Computed values

S2Br2 (disulfur dibromide) (space group Aea2) by r²SCAN+rVV10 → K/μ 1.57, P-wave velocity VP 2.46 km/s, transverse elastic wave velocity vt 1.44 km/s, average speed of sound 1.60 km/s, T_Debye 156 K, minimum phonon thermal conductivity 0.32 W/m·K
molybdenum aluminum boride (Mo2AlB2) (space group P4/mbm) by r²SCAN (remark: metallic, and in good metals electrons carry most of the heat) → K/μ 1.67, P-wave velocity VP 8.21 km/s, transverse elastic wave velocity vt 4.74 km/s, average speed of sound 5.26 km/s, T_Debye 708 K, minimum phonon thermal conductivity 2.0 W/m·K
Rh5IrAl6 intermetallic (space group Cmmm) by r²SCAN (remark: metallic, and in good metals electrons carry most of the heat) → K/μ 1.93, P-wave velocity VP 6.41 km/s, transverse elastic wave velocity vt 3.55 km/s, average speed of sound 3.95 km/s, T_Debye 497 K, minimum phonon thermal conductivity 1.3 W/m·K
YIrSn (space group P-62m) by r²SCAN (remark: metallic, and in good metals electrons carry most of the heat) → K/μ 2.92, P-wave velocity VP 4.22 km/s, transverse elastic wave velocity vt 2.05 km/s, average speed of sound 2.30 km/s, T_Debye 248 K, minimum phonon thermal conductivity 0.61 W/m·K